DFT results

Compound, Space group, System, Method, Result
tin diselenide, "Ibam, No. 72", -, r2SCAN+D3(BJ), largest Se–ligand distance in the first coordination shell 2.553 Å
Pb2SeTe, "Pm, No. 6", (010) plane strained biaxially by -3%, r2SCAN meta-GGA, largest Se–ligand distance in the first coordination shell 3.176 Å; strain component in the direction normal to (010) 2.072 %
HfTaSe4, "P2/m, No. 10", (100) plane strained biaxially by +2.4%, PBE+D3(BJ), largest Se–ligand distance in the first coordination shell 2.677 Å; strain component in the direction normal to (100) -0.975 %
MgZn2Se3, "Imm2, No. 44", -, r2SCAN meta-GGA, largest Se–ligand distance in the first coordination shell 2.570 Å